Relaxed structures from a DFT study of these cases, among others:
- the reaction Ga(C2H5)* + F* + C2H6(g) → Ga(C2H5)2* + HF(g) at the added Ga atom (originally bonded to 6 F) on GaF3(01-12) with one added GaF3 unit
- the reaction Ga(C2H5)2* + F* → GaF(C2H5)2(g) at the added Ga atom (originally bonded to 6 F) on GaF3(01-12) with one added GaF3 unit
- the reaction Ga* + 3 F* → GaF3(g) at the added Ga atom (originally bonded to 6 F) on GaF3(01-12) with one added GaF3 unit
- the reaction Ga* + 3 F* + 2 C2H6(g) → GaF(C2H5)2(g) + 2 HF(g) at the added Ga atom (originally bonded to 6 F) on GaF3(01-12) with one added GaF3 unit
- the etch reaction GaF3(s) + 2 C2H6(g) → GaF(C2H5)2(g) + 2 HF(g) of bulk GaF3 (R-3c)
- gaseous GaF(C2H5)2
- the reaction Ga(C2H5)* + F* + Zn(C2H5)2(g) → Ga(C2H5)2* + ZnF(C2H5)(g) at the added Ga atom (originally bonded to 6 F) on GaF3(01-12) with one added GaF3 unit
- the reaction Ga* + 3 F* + 2 Zn(C2H5)2(g) → GaF(C2H5)2(g) + 2 ZnF(C2H5)(g) at the added Ga atom (originally bonded to 6 F) on GaF3(01-12) with one added GaF3 unit

They can include metastable forms and reference structures, such as a clean host or a free molecule. Learned potentials proposed many of the starting structures, and made any amorphous part.

A slab (C4F145Ga49H10), relaxed in r2SCAN+rVV10 with the first 56 atoms held:
208
Lattice="14.2072 0 0 0.9766 14.1736 0 0 0 32.5" pbc="T T F"
F 6.819 0.623 6
F 13.922 0.623 6
F 3.511 4.167 6.001
F 10.614 4.166 6
F 7.306 7.71 6
F 14.411 7.71 6.001
F 3.999 11.253 6.001
F 11.103 11.253 6
F 2.131 0.551 7.268
F 9.235 0.551 7.268
F 4.355 1.89 7.332
F 11.459 1.89 7.331
F 5.927 4.095 7.269
F 13.031 4.095 7.268
F 1.047 5.433 7.332
F 8.151 5.433 7.331
F 2.62 7.638 7.269
F 9.723 7.638 7.268
F 4.843 8.977 7.332
F 11.947 8.977 7.331
F 6.415 11.182 7.269
F 13.519 11.181 7.269
F 1.536 12.52 7.332
F 8.639 12.52 7.331
Ga 0.254 0.226 7.605
Ga 7.357 0.226 7.605
Ga 4.05 3.77 7.606
Ga 11.153 3.77 7.605
Ga 0.742 7.313 7.606
Ga 7.846 7.313 7.605
Ga 4.538 10.857 7.606
Ga 11.642 10.857 7.605
Ga 3.792 0.278 8.02
Ga 10.896 0.278 8.02
Ga 0.484 3.821 8.02
Ga 7.588 3.821 8.02
Ga 4.28 7.365 8.02
Ga 11.384 7.365 8.02
Ga 0.973 10.908 8.02
Ga 8.076 10.908 8.02
F 7.137 2.047 8.249
F 14.241 2.047 8.249
F 2.252 3.317 8.225
F 9.355 3.317 8.225
F 3.829 5.591 8.25
F 10.933 5.591 8.249
F 6.048 6.86 8.226
F 13.151 6.86 8.225
F 7.626 9.134 8.249
F 14.729 9.134 8.25
F 2.74 10.403 8.226
F 9.844 10.403 8.225
F 4.318 12.678 8.249
F 11.421 12.678 8.249
F 6.536 13.947 8.225
F 13.639 13.947 8.225
F 4.572 3.449 9.467
F 11.674 3.439 9.461
F 1.269 6.983 9.461
F 8.367 6.987 9.463
F 5.067 10.534 9.462
F 12.134 10.561 9.503
F 1.756 14.081 9.464
F 8.853 14.081 9.468
F 3.421 0.883 9.71
F 10.523 0.865 9.715
F 7.212 4.422 9.71
F 14.317 4.423 9.71
F 3.909 7.966 9.711
F 10.996 7.966 9.702
F 7.722 11.515 9.712
F 14.818 11.512 9.708
F 11.908 5.773 10.847
F 13.363 7.959 10.844
F 2.96 11.519 10.848
F 5.768 0.893 10.863
F 12.873 0.886 10.854
F 1.014 2.246 10.875
F 8.115 2.246 10.877
F 2.461 4.432 10.861
F 9.562 4.431 10.86
F 4.81 5.789 10.878
F 6.259 7.972 10.863
F 1.524 9.319 10.863
F 8.607 9.329 10.871
F 10.069 11.524 10.932
F 5.303 12.879 10.871
F 12.403 12.861 10.931
Ga 0.467 0.465 11.217
Ga 7.572 0.468 11.222
Ga 4.264 4.013 11.218
Ga 11.366 4.003 11.212
Ga 0.961 7.555 11.209
Ga 8.065 7.555 11.213
Ga 4.759 11.101 11.213
Ga 11.87 11.085 11.309
Ga 4.027 0.476 11.48
Ga 11.13 0.467 11.485
Ga 0.717 4.016 11.478
Ga 7.82 4.018 11.48
Ga 11.617 7.545 11.45
Ga 4.515 7.563 11.481
Ga 1.219 11.097 11.475
Ga 8.315 11.106 11.483
F 2.219 0.059 11.827
F 9.316 0.06 11.837
F 3.732 2.306 11.842
F 10.832 2.303 11.832
F 6.011 3.602 11.834
F 13.115 3.601 11.83
F 0.429 5.846 11.837
F 7.527 5.847 11.839
F 2.707 7.138 11.831
F 9.808 7.13 11.827
F 4.227 9.39 11.84
F 11.317 9.35 11.843
F 13.638 10.631 11.807
F 6.504 10.681 11.817
F 0.922 12.927 11.835
F 8.008 12.936 11.843
F 0.108 1.116 12.982
F 7.197 1.113 12.989
F 10.995 4.645 12.984
F 3.896 4.652 12.989
F 0.578 8.187 12.981
F 7.702 8.192 12.987
F 4.399 11.741 12.98
F 11.59 11.631 13.107
F 4.56 0.14 13.24
F 11.688 0.172 13.23
F 1.258 3.691 13.238
F 8.355 3.679 13.24
F 12.157 7.128 13.193
F 5.058 7.223 13.237
F 1.794 10.741 13.212
F 8.825 10.748 13.235
F 9.574 1.064 14.444
F 13.376 4.59 14.445
F 2.97 8.124 14.429
F 12.419 9.425 14.372
F 6.762 11.656 14.446
F 13.927 11.661 14.365
F 2.061 13.086 14.42
F 2.479 1.041 14.472
F 4.849 2.447 14.482
F 11.97 2.451 14.479
F 6.268 4.571 14.471
F 1.545 6.001 14.494
F 8.641 5.984 14.465
F 10.074 8.076 14.517
F 5.355 9.526 14.488
F 9.13 13.082 14.488
Ga 0.675 0.695 14.671
Ga 7.783 0.707 14.674
Ga 4.464 4.242 14.679
Ga 11.579 4.239 14.668
Ga 1.171 7.802 14.665
Ga 8.248 7.776 14.677
Ga 4.963 11.329 14.672
Ga 12.161 11.258 14.893
Ga 11.896 7.738 15.004
Ga 4.279 0.679 15.101
Ga 11.379 0.675 15.089
Ga 0.966 4.225 15.095
Ga 8.073 4.221 15.097
Ga 4.759 7.77 15.092
Ga 1.458 11.332 15.057
Ga 8.57 11.309 15.082
F 10.374 10.835 15.34
F 3.319 10.871 15.348
F 13.246 0.244 15.374
F 6.137 0.258 15.375
F 0.511 2.378 15.426
F 7.618 2.38 15.446
F 2.819 3.798 15.381
F 9.937 3.812 15.377
F 4.301 5.919 15.431
F 11.436 5.926 15.443
F 6.609 7.318 15.38
F 13.729 7.341 15.383
F 8.1 9.438 15.444
F 1.014 9.468 15.435
F 4.806 13.002 15.438
F 11.863 13.051 15.369
F 12.724 10.8 16.587
F 3.937 1.242 16.713
F 11.038 1.269 16.693
F 0.593 4.791 16.7
F 7.745 4.806 16.704
F 4.378 8.316 16.701
F 11.548 8.266 16.709
F 8.171 11.835 16.699
F 1.214 11.946 16.672
H 14.334 8.408 17.76
H 10.885 12.426 17.818
H 9.744 10.157 17.979
Ga 12.186 9.63 18.106
C 13.878 8.852 18.649
H 0.846 10.69 18.618
C 10.525 10.451 18.684
C 10.615 11.978 18.775
H 9.653 12.4 19.069
H 13.666 8.022 19.33
C 14.823 9.869 19.298
H 11.359 12.301 19.505
H 1.56 9.398 19.58
H 10.249 10.022 19.651
H 14.392 10.298 20.205

A slab (C4F145Ga49H10), relaxed in r2SCAN+rVV10 with the first 56 atoms held:
208
Lattice="14.2072 0 0 0.9766 14.1736 0 0 0 32.5" pbc="T T F"
F 6.819 0.623 6
F 13.922 0.623 6
F 3.511 4.167 6.001
F 10.614 4.166 6
F 7.306 7.71 6
F 14.411 7.71 6.001
F 3.999 11.253 6.001
F 11.103 11.253 6
F 2.131 0.551 7.268
F 9.235 0.551 7.268
F 4.355 1.89 7.332
F 11.459 1.89 7.331
F 5.927 4.095 7.269
F 13.031 4.095 7.268
F 1.047 5.433 7.332
F 8.151 5.433 7.331
F 2.62 7.638 7.269
F 9.723 7.638 7.268
F 4.843 8.977 7.332
F 11.947 8.977 7.331
F 6.415 11.182 7.269
F 13.519 11.181 7.269
F 1.536 12.52 7.332
F 8.639 12.52 7.331
Ga 0.254 0.226 7.605
Ga 7.357 0.226 7.605
Ga 4.05 3.77 7.606
Ga 11.153 3.77 7.605
Ga 0.742 7.313 7.606
Ga 7.846 7.313 7.605
Ga 4.538 10.857 7.606
Ga 11.642 10.857 7.605
Ga 3.792 0.278 8.02
Ga 10.896 0.278 8.02
Ga 0.484 3.821 8.02
Ga 7.588 3.821 8.02
Ga 4.28 7.365 8.02
Ga 11.384 7.365 8.02
Ga 0.973 10.908 8.02
Ga 8.076 10.908 8.02
F 7.137 2.047 8.249
F 14.241 2.047 8.249
F 2.252 3.317 8.225
F 9.355 3.317 8.225
F 3.829 5.591 8.25
F 10.933 5.591 8.249
F 6.048 6.86 8.226
F 13.151 6.86 8.225
F 7.626 9.134 8.249
F 14.729 9.134 8.25
F 2.74 10.403 8.226
F 9.844 10.403 8.225
F 4.318 12.678 8.249
F 11.421 12.678 8.249
F 6.536 13.947 8.225
F 13.639 13.947 8.225
F 4.571 3.449 9.467
F 11.674 3.44 9.462
F 1.269 6.983 9.46
F 8.366 6.987 9.464
F 5.066 10.534 9.463
F 12.135 10.56 9.501
F 1.755 14.081 9.465
F 8.854 14.081 9.468
F 3.421 0.881 9.71
F 10.523 0.866 9.715
F 7.212 4.422 9.71
F 14.317 4.421 9.711
F 3.91 7.965 9.711
F 10.994 7.966 9.701
F 7.722 11.514 9.712
F 14.819 11.512 9.709
F 11.907 5.774 10.845
F 13.363 7.959 10.841
F 2.96 11.519 10.848
F 5.767 0.892 10.862
F 12.874 0.887 10.856
F 1.013 2.245 10.877
F 8.114 2.246 10.876
F 2.461 4.43 10.862
F 9.561 4.431 10.859
F 4.809 5.787 10.878
F 6.259 7.972 10.863
F 1.523 9.319 10.863
F 8.607 9.328 10.87
F 10.068 11.524 10.929
F 5.303 12.878 10.872
F 12.404 12.863 10.927
Ga 0.467 0.464 11.219
Ga 7.571 0.468 11.221
Ga 4.264 4.012 11.218
Ga 11.366 4.004 11.212
Ga 0.961 7.555 11.208
Ga 8.065 7.555 11.214
Ga 4.758 11.1 11.213
Ga 11.87 11.087 11.304
Ga 11.617 7.546 11.449
Ga 4.027 0.474 11.481
Ga 11.13 0.468 11.484
Ga 0.717 4.016 11.479
Ga 7.82 4.018 11.479
Ga 4.515 7.562 11.481
Ga 1.219 11.097 11.477
Ga 8.315 11.105 11.483
F 2.219 0.058 11.83
F 9.316 0.06 11.836
F 3.733 2.305 11.841
F 10.831 2.304 11.831
F 6.012 3.602 11.833
F 13.114 3.602 11.832
F 0.428 5.845 11.836
F 7.527 5.847 11.839
F 2.707 7.137 11.83
F 9.808 7.131 11.827
F 4.227 9.389 11.841
F 11.317 9.352 11.84
F 13.637 10.633 11.807
F 6.503 10.68 11.817
F 0.922 12.928 11.837
F 8.007 12.936 11.842
F 0.11 1.114 12.987
F 7.194 1.114 12.987
F 3.895 4.649 12.99
F 10.996 4.648 12.984
F 0.578 8.183 12.98
F 7.702 8.192 12.989
F 4.4 11.74 12.981
F 11.587 11.637 13.1
F 4.557 0.141 13.242
F 11.69 0.174 13.229
F 1.254 3.688 13.241
F 8.357 3.679 13.239
F 12.157 7.13 13.191
F 5.057 7.219 13.238
F 1.793 10.746 13.215
F 8.824 10.748 13.235
F 9.573 1.068 14.437
F 2.97 8.119 14.433
F 12.42 9.43 14.366
F 6.761 11.653 14.45
F 13.927 11.671 14.365
F 2.477 1.039 14.484
F 4.849 2.444 14.49
F 11.968 2.453 14.475
F 6.269 4.57 14.467
F 13.375 4.589 14.458
F 1.547 5.995 14.489
F 8.641 5.985 14.467
F 10.074 8.08 14.521
F 5.355 9.522 14.489
F 2.056 13.084 14.452
F 9.13 13.082 14.479
Ga 0.672 0.698 14.678
Ga 7.783 0.706 14.67
Ga 4.465 4.24 14.679
Ga 11.576 4.241 14.668
Ga 1.171 7.795 14.664
Ga 8.248 7.778 14.679
Ga 4.961 11.324 14.673
Ga 12.157 11.266 14.882
Ga 11.897 7.743 15.001
Ga 4.28 0.674 15.106
Ga 11.375 0.68 15.087
Ga 0.968 4.225 15.099
Ga 8.072 4.221 15.095
Ga 4.76 7.766 15.093
Ga 1.453 11.326 15.067
Ga 8.57 11.311 15.083
F 10.373 10.836 15.335
F 3.318 10.865 15.347
F 13.242 0.25 15.381
F 6.138 0.255 15.372
F 0.509 2.382 15.434
F 7.617 2.379 15.444
F 2.82 3.794 15.382
F 9.936 3.813 15.379
F 4.303 5.915 15.434
F 11.431 5.931 15.44
F 6.609 7.319 15.382
F 13.728 7.332 15.377
F 8.1 9.44 15.448
F 1.002 9.461 15.421
F 4.805 12.997 15.438
F 11.856 13.058 15.363
F 12.719 10.819 16.575
F 3.945 1.226 16.723
F 11.032 1.277 16.69
F 0.608 4.798 16.706
F 7.742 4.803 16.704
F 4.381 8.311 16.704
F 11.572 8.277 16.707
F 8.184 11.845 16.7
F 1.208 11.884 16.7
H 10.907 12.402 17.903
H 9.82 10.11 18.014
H 14.081 7.911 18.065
H 14.749 9.542 18.107
Ga 12.267 9.63 18.095
C 14 8.885 18.559
C 10.599 10.4 18.724
C 10.658 11.925 18.852
H 9.691 12.321 19.167
H 11.404 12.245 19.583
H 10.338 9.941 19.68
C 14.232 8.745 20.066
H 1.012 8.327 20.275
H 13.497 8.086 20.532
H 14.175 9.71 20.573

A slab (C4F145Ga49H10), relaxed in r2SCAN+rVV10 with the first 56 atoms held:
208
Lattice="14.2072 0 0 0.9766 14.1736 0 0 0 32.5" pbc="T T F"
F 6.819 0.623 6
F 13.922 0.623 6
F 3.511 4.167 6.001
F 10.614 4.166 6
F 7.306 7.71 6
F 14.411 7.71 6.001
F 3.999 11.253 6.001
F 11.103 11.253 6
F 2.131 0.551 7.268
F 9.235 0.551 7.268
F 4.355 1.89 7.332
F 11.459 1.89 7.331
F 5.927 4.095 7.269
F 13.031 4.095 7.268
F 1.047 5.433 7.332
F 8.151 5.433 7.331
F 2.62 7.638 7.269
F 9.723 7.638 7.268
F 4.843 8.977 7.332
F 11.947 8.977 7.331
F 6.415 11.182 7.269
F 13.519 11.181 7.269
F 1.536 12.52 7.332
F 8.639 12.52 7.331
Ga 0.254 0.226 7.605
Ga 7.357 0.226 7.605
Ga 4.05 3.77 7.606
Ga 11.153 3.77 7.605
Ga 0.742 7.313 7.606
Ga 7.846 7.313 7.605
Ga 4.538 10.857 7.606
Ga 11.642 10.857 7.605
Ga 3.792 0.278 8.02
Ga 10.896 0.278 8.02
Ga 0.484 3.821 8.02
Ga 7.588 3.821 8.02
Ga 4.28 7.365 8.02
Ga 11.384 7.365 8.02
Ga 0.973 10.908 8.02
Ga 8.076 10.908 8.02
F 7.137 2.047 8.249
F 14.241 2.047 8.249
F 2.252 3.317 8.225
F 9.355 3.317 8.225
F 3.829 5.591 8.25
F 10.933 5.591 8.249
F 6.048 6.86 8.226
F 13.151 6.86 8.225
F 7.626 9.134 8.249
F 14.729 9.134 8.25
F 2.74 10.403 8.226
F 9.844 10.403 8.225
F 4.318 12.678 8.249
F 11.421 12.678 8.249
F 6.536 13.947 8.225
F 13.639 13.947 8.225
F 4.569 3.448 9.467
F 11.675 3.441 9.461
F 1.272 6.98 9.457
F 8.363 6.99 9.466
F 5.069 10.533 9.462
F 12.134 10.567 9.509
F 1.756 14.076 9.464
F 8.852 14.08 9.467
F 3.415 0.881 9.709
F 10.522 0.866 9.713
F 7.209 4.421 9.709
F 14.319 4.419 9.711
F 3.909 7.967 9.711
F 11.006 7.959 9.708
F 7.726 11.51 9.716
F 14.809 11.528 9.7
F 13.364 7.96 10.845
F 1.525 9.323 10.844
F 2.963 11.522 10.832
F 5.764 0.891 10.855
F 12.875 0.881 10.854
F 1.012 2.239 10.881
F 8.111 2.245 10.876
F 2.459 4.427 10.864
F 9.559 4.429 10.854
F 4.807 5.788 10.878
F 11.913 5.776 10.855
F 6.257 7.974 10.864
F 8.606 9.33 10.879
F 10.071 11.529 10.945
F 5.301 12.877 10.873
F 12.406 12.862 10.932
Ga 0.467 0.462 11.214
Ga 7.568 0.467 11.22
Ga 4.264 4.012 11.218
Ga 11.365 4.008 11.211
Ga 0.96 7.554 11.2
Ga 8.064 7.555 11.219
Ga 4.76 11.099 11.212
Ga 11.872 11.088 11.321
Ga 1.221 11.098 11.447
Ga 4.025 0.476 11.477
Ga 11.126 0.469 11.481
Ga 0.715 4.014 11.481
Ga 7.819 4.018 11.478
Ga 11.619 7.546 11.472
Ga 4.515 7.563 11.481
Ga 8.318 11.106 11.492
F 2.217 0.053 11.828
F 9.313 0.059 11.833
F 3.731 2.303 11.842
F 10.83 2.302 11.824
F 6.009 3.599 11.831
F 13.114 3.596 11.828
F 0.431 5.844 11.836
F 7.522 5.845 11.837
F 2.707 7.142 11.827
F 9.805 7.125 11.823
F 4.222 9.393 11.839
F 11.318 9.357 11.845
F 13.65 10.638 11.813
F 6.501 10.685 11.824
F 0.935 12.924 11.847
F 8.002 12.937 11.841
F 0.101 1.09 12.993
F 7.181 1.112 12.984
F 3.894 4.649 12.99
F 10.995 4.646 12.977
F 0.598 8.196 12.963
F 7.687 8.184 12.991
F 4.385 11.739 12.985
F 11.616 11.638 13.121
F 4.554 0.133 13.237
F 11.691 0.173 13.224
F 1.25 3.661 13.238
F 8.352 3.679 13.237
F 5.042 7.224 13.243
F 12.153 7.162 13.215
F 1.823 10.77 13.186
F 8.827 10.755 13.245
F 2.463 1.028 14.439
F 9.559 1.067 14.412
F 11.969 2.455 14.445
F 1.572 5.969 14.433
F 12.453 9.458 14.39
F 13.95 11.709 14.403
F 4.848 2.441 14.485
F 6.267 4.57 14.459
F 13.384 4.571 14.461
F 8.637 5.985 14.483
F 2.96 8.112 14.473
F 10.062 8.102 14.46
F 5.325 9.528 14.491
F 6.759 11.653 14.45
F 9.121 13.086 14.486
Ga 1.161 7.758 14.644
F 2.045 13.082 14.621
Ga 0.662 0.727 14.688
Ga 7.768 0.704 14.668
Ga 4.469 4.242 14.677
Ga 11.573 4.243 14.665
Ga 8.261 7.786 14.682
Ga 4.965 11.33 14.671
Ga 12.159 11.257 14.924
Ga 1.464 11.292 15.01
Ga 4.269 0.679 15.09
Ga 11.354 0.696 15.065
Ga 0.975 4.234 15.091
Ga 8.074 4.22 15.097
Ga 4.764 7.76 15.105
Ga 11.876 7.77 15.061
Ga 8.576 11.307 15.102
F 13.742 7.293 15.34
F 0.981 9.471 15.339
F 6.119 0.26 15.376
F 13.233 0.271 15.392
F 7.608 2.373 15.441
F 2.827 3.785 15.373
F 9.927 3.791 15.363
F 4.305 5.913 15.445
F 11.419 5.91 15.422
F 6.611 7.327 15.379
F 8.086 9.449 15.445
F 3.301 10.888 15.372
F 10.38 10.852 15.359
F 4.795 12.997 15.438
F 11.862 13.07 15.362
F 0.521 2.391 15.464
F 12.76 10.894 16.631
F 3.877 1.223 16.698
F 11.012 1.334 16.654
F 0.654 4.832 16.696
F 7.715 4.776 16.707
F 4.395 8.327 16.713
F 11.559 8.257 16.707
F 8.165 11.868 16.701
F 1.141 11.674 16.763
H 14.077 8.293 17.508
H 1.525 8.834 17.832
H 12.264 13.274 18.023
H 13.919 13.859 17.964
Ga 14.096 10.728 18.096
C 14.697 8.879 18.188
C 13.155 13.446 18.624
C 13.63 12.168 19.307
H 11.93 0.047 19.353
H 0.716 7.28 19.647
C 14.592 8.32 19.611
H 14.51 12.352 19.931
H 13.563 8.344 19.975
H 12.861 11.774 19.98
H 0.998 8.884 20.316
